{"formula": "lithium vanadium molybdenum selenide (LiVMo2Se6)", "sg": "P63/mcm, No. 193", "xc": "DFT (r2SCAN)", "formation energy [eV per atom]": -0.9}
{"formula": "tungsten aluminum silicide (WAlSi)", "sg": "P3112, No. 151", "xc": "DFT (r2SCAN)", "formation energy [eV per atom]": -0.2}
{"formula": "zinc gallium selenide (ZnGa4Se5)", "sg": "P-3m1, No. 164", "case": "gap: HSE06, wavelength: 589, thickness: 500", "xc": "r²SCAN with spin-orbit coupling, by independent particles and with the shift to HSE06's gap, where absorption reaches 1 per μm", "photon energy at which absorption reaches 1 per μm with spin-orbit coupling [eV]": 1.86}
{"formula": "rubidium tin chloride (RbSnCl3)", "sg": "Pnma, No. 62", "case": "gap: G0W0", "xc": "G0W0@r²SCAN", "calculated least direct gap by G0W0, before the exciton [eV]": 5.23}
{"formula": "BiSbAs", "sg": "P-3m1", "xc": "HSE06, intrinsic part, bands filled at 300 K", "spin Hall conductivity in HSE06 [ħ/e S/cm]": 607, "spin Hall conductivity in HSE06 with the spin along its own flow [ħ/e S/cm]": 188}
{"formula": "InSiAsS", "sg": "R3m", "xc": "hybrid DFT (HSE06)", "least vertical distance from the electrons' band to the next, near its edge, in HSE06, up to 5 eV [eV]": 0.49, "limited density-of-states mass of the electrons in HSE06 [mₑ]": 1.03}
{"formula": "rubidium aluminum telluride (RbAlTe2)", "sg": "I4/mcm, No. 140", "xc": "r²SCAN+rVV10 with the gap of HSE06, with independent particles", "film's extinction coefficient k at 248 nm": 1.33, "film's refractive index n at 248 nm": 3.23}
{"formula": "Li2MnCO3F2", "sg": "Pbam, No. 55", "xc": "DFT (r2SCAN)", "shear modulus [GPa]": 37, "Young's modulus [GPa]": 94}
{"formula": "WSBr", "sg": "F-43m, No. 216", "xc": "G0W0@r²SCAN, with spin-orbit coupling where it matters, at 300 K", "density-of-states mass of the holes by G0W0 [mₑ]": 16.99}
{"formula": "CuBF5", "sg": "P21/c, No. 14", "xc": "DFT (r2SCAN)", "volume [Å³ per atom]": 13}
{"formula": "NOBF4", "sg": "Pnma, No. 62", "xc": "hybrid DFT (HSE06)", "calculated band gap [eV]": 5.0}
{"formula": "barium iron oxide (Ba3Fe4O12)", "sg": "Im-3m, No. 229", "xc": "DFT (r2SCAN)", "magnetic moment [μB per atom]": 0.8}
{"formula": "Mg2AsI6F", "sg": "P-1", "xc": "hybrid DFT (HSE06)", "volume [Å³ per atom]": 38}
{"formula": "zirconium tungsten oxide (Zr2WO6)", "sg": "P42/nmc, No. 137", "xc": "r²SCAN+U", "bulk modulus [GPa]": 221}
{"formula": "HoScGa intermetallic", "sg": "Pnma, No. 62", "xc": "DFT (r2SCAN)", "shear modulus [GPa]": 36, "Young's modulus [GPa]": 92}
{"formula": "W2Cu4BiTlO12", "sg": "P212121, No. 19", "xc": "r²SCAN+U", "volume [Å³ per atom]": 14}
{"formula": "γ′-GaSe", "sg": "R-3m", "case": "temperature: 900, bands: hse06, carriers: holes, doping: 19", "xc": "AMSET without the carriers' screening of phonons (r²SCAN's bands fitted to HSE06's, with spin-orbit coupling)", "Seebeck coefficient with 10¹⁹ holes per cm³ at 900 K by AMSET [μV/K]": 479, "peak power factor with holes at 900 K by AMSET [μW/(cm K²)]": 9.5, "peak power factor with holes at 900 K by AMSET along the best axis [μW/(cm K²)]": 14.7, "ratio of the best axis's peak power factor with holes at 900 K by AMSET to the worst axis's at that doping": 2.2, "peak figure of merit with holes at 900 K for an assumed lattice": 0.65}
{"formula": "Tl4PbBi3 intermetallic", "sg": "Im-3m, No. 229", "xc": "DFT (r2SCAN)", "formation energy [eV per atom]": 0.1}
{"formula": "mercury molybdenum oxide (Hg8Mo3O13)", "sg": "P2/c, No. 13", "xc": "r²SCAN+rVV10", "bulk modulus [GPa]": 44}
{"formula": "nickel palladium silicide (NiPd3Si4)", "sg": "P21/m, No. 11", "case": "(012) slab, no spin", "xc": "DFT (r2SCAN)", "work function [eV]": 4.8}
{"formula": "tantalum boride (Ta16B15)", "sg": "C2, No. 5", "xc": "DFT (r2SCAN)", "lowest plasma frequency of any direction [eV]": 2.01, "highest plasma frequency of any direction [eV]": 2.88, "plasma frequency along a [eV]": 2.88, "plasma frequency along b [eV]": 2.01, "plasma frequency along c [eV]": 2.50, "root-mean-square Fermi velocity [10⁵ m/s]": 3.33}
{"formula": "Pt4Mn2Mg3Sr3O18", "sg": "C2/m, No. 12", "xc": "hybrid DFT (HSE06)", "calculated band gap [eV]": 2.8}
{"formula": "CoNiBe2", "sg": "Fm-3m", "xc": "DFT (PBEsol)", "volume [Å³ per atom]": 8}
{"formula": "Ga4GeSiAs4", "sg": "Imm2", "xc": "hybrid DFT (HSE06)", "calculated band gap [eV]": 1.6}
{"formula": "iron platinum oxide (Fe2PtO5)", "sg": "C2/c, No. 15", "xc": "r²SCAN+U", "magnetic moment [μB per atom]": 0.0}
{"formula": "AlSb2O6", "sg": "P42/mnm, No. 136", "xc": "r²SCAN, for the best-conducting or the mean polarisation", "energy of the lowest plasmon for the best-conducting or the mean polarisation [eV]": 1.44}
{"formula": "strontium magnesium nitride (SrMg2N2)", "sg": "P-3m1, No. 164", "xc": "DFT (r2SCAN)", "shear modulus [GPa]": 77, "Young's modulus [GPa]": 185}
{"formula": "BeB2CN4", "sg": "Pmn21, No. 31", "xc": "hybrid DFT (HSE06)", "magnetic moment [μB per atom]": 0.0}
{"formula": "ferroelectric NaNO2", "xc": "r²SCAN+rVV10", "formation energy [eV per atom]": -1.0, "experimental value": "formation enthalpy = -358.65 kJ/mol (298 K)"}
{"formula": "Si3O6I", "sg": "C2/m, No. 12", "xc": "DFT (r2SCAN)", "density [g/cm³]": 2.56, "energy above competing phases [meV/atom]": 42, "cohesive energy [eV/atom]": 5.91}
{"formula": "Sn3Te2Se(01-13) slab", "sg": "P3m1, No. 156", "xc": "r²SCAN+rVV10", "surface energy [J/m²]": 0.3}
{"formula": "Y2Au6Cd", "sg": "I4/mmm", "case": "(114) surface", "xc": "DFT (PBEsol)", "work function [eV]": 4.1}